DFT (r2SCAN) run on K2Sb(SO4)F3 (space group P2_12_12_1) finished: mean Bader charge (K) = 0.91 e, mean Bader charge (Sb) = 2.17 e, mean Bader charge (S) = 4.04 e, mean Bader charge (O) = -1.43 e, mean Bader charge (F) = -0.77 e
DFT (r2SCAN) run on La6Al2GeS14 (space group P3) finished: mean Bader charge (La) = 1.96 e, mean Bader charge (Al) = 2.34 e, mean Bader charge (Ge) = 1.44 e, mean Bader charge (S) = -1.28 e
r2SCAN+rVV10 run on Ag3NbSe4 (space group P-43m) finished: mean Bader charge (Ag) = 0.26 e, mean Bader charge (Nb) = 1.61 e, mean Bader charge (Se) = -0.60 e
DFT (r2SCAN) run on SrPdO(PO4) (space group C2/c) finished: mean Bader charge (Sr) = 1.69 e, mean Bader charge (Pd) = 1.20 e, mean Bader charge (P) = 3.86 e, mean Bader charge (O) = -1.35 e
DFT (r2SCAN) run on CaPtSbO6 (space group P-31c) finished: mean Bader charge (Ca) = 1.67 e, mean Bader charge (Pt) = 1.81 e, mean Bader charge (Sb) = 3.00 e, mean Bader charge (O) = -1.08 e
r2SCAN+rVV10 run on RbCr5Te8 (space group C2/m) finished: mean Bader charge (Rb) = 0.81 e, mean Bader charge (Cr) = 1.00 e, mean Bader charge (Te) = -0.73 e
DFT (r2SCAN) run on MnPt6In (space group Fm-3m) finished: mean Bader charge (Mn) = 1.13 e, mean Bader charge (Pt) = -0.38 e, mean Bader charge (In) = 1.16 e
DFT (r2SCAN) run on Ba2In3GaAl4 (space group P-4m2) finished: mean Bader charge (Ba) = 1.22 e, mean Bader charge (In) = -1.06 e, mean Bader charge (Ga) = -0.81 e, mean Bader charge (Al) = 0.39 e
DFT (r2SCAN) run on Sc6PtGe2Se3 (space group C2/m) finished: mean Bader charge (Sc) = 1.64 e, mean Bader charge (Pt) = -1.90 e, mean Bader charge (Ge) = -1.85 e, mean Bader charge (Se) = -1.41 e
DFT (r2SCAN) run on CrNi6Ag (space group P4/mmm) finished: mean Bader charge (Cr) = 0.87 e, mean Bader charge (Ni) = -0.12 e, mean Bader charge (Ag) = -0.17 e
r2SCAN+rVV10 run on Rb3CeAc2Te6 (space group C2/m) finished: mean Bader charge (Rb) = 0.78 e, mean Bader charge (Ce) = 1.74 e, mean Bader charge (Ac) = 1.92 e, mean Bader charge (Te) = -1.32 e
r2SCAN+rVV10 run on C22H28I4N4O2PtS2 (space group P-1) finished: mean Bader charge (I) = -0.16 e
r2SCAN+rVV10 run on Sn4Sb2P (space group R-3m) finished: mean Bader charge (Sn) = 0.45 e, mean Bader charge (Sb) = -0.43 e, mean Bader charge (P) = -0.95 e
r2SCAN+rVV10 run on C12H7ClFN3 (space group P-1) finished: mean Bader charge (C) = 0.25 e, mean Bader charge (H) = 0.10 e, mean Bader charge (N) = -0.95 e, mean Bader charge (Cl) = -0.21 e, mean Bader charge (F) = -0.70 e
DFT (r2SCAN) run on Ca2Ni3RhGe4 (space group P-4m2) finished: mean Bader charge (Ca) = 1.40 e, mean Bader charge (Ni) = -0.42 e, mean Bader charge (Rh) = -0.69 e, mean Bader charge (Ge) = -0.21 e
DFT (r2SCAN) run on La2NiAu (space group P2_1/m) finished: mean Bader charge (La) = 1.32 e, mean Bader charge (Ni) = -1.15 e, mean Bader charge (Au) = -1.50 e
DFT (r2SCAN) run on YVS3 (space group Pnma) finished: mean Bader charge (Y) = 2.04 e, mean Bader charge (V) = 1.54 e, mean Bader charge (S) = -1.19 e
DFT (r2SCAN) run on WFeNi14 (space group P4/mmm) finished: mean Bader charge (W) = 0.80 e, mean Bader charge (Fe) = 0.61 e, mean Bader charge (Ni) = -0.10 e
DFT (r2SCAN) run on CsRa2Nb3O10 (space group P4/mmm) finished: mean Bader charge (Cs) = 0.91 e, mean Bader charge (Ra) = 1.63 e, mean Bader charge (Nb) = 2.80 e, mean Bader charge (O) = -1.26 e
DFT (r2SCAN) run on Sr2IrZn2 (space group C2/m) finished: mean Bader charge (Sr) = 1.32 e, mean Bader charge (Ir) = -1.66 e, mean Bader charge (Zn) = -0.49 e
r2SCAN+rVV10 run on CuC32N8Cl16 (space group C2/m) finished: mean Bader charge (Cu) = 1.10 e, mean Bader charge (C) = 0.37 e, mean Bader charge (N) = -1.30 e, mean Bader charge (Cl) = -0.16 e
DFT (r2SCAN) run on Mg4RhZn (space group I4/mcm) finished: mean Bader charge (Mg) = 1.33 e, mean Bader charge (Rh) = -3.59 e, mean Bader charge (Zn) = -1.72 e
r2SCAN+rVV10 run on Ag3InZrTe4 (space group P-43m) finished: mean Bader charge (Ag) = 0.11 e, mean Bader charge (In) = 0.59 e, mean Bader charge (Zr) = 1.62 e, mean Bader charge (Te) = -0.63 e
DFT (r2SCAN) run on MnRh3In2 (space group Cmmm) finished: mean Bader charge (Mn) = 0.85 e, mean Bader charge (Rh) = -0.73 e, mean Bader charge (In) = 0.67 e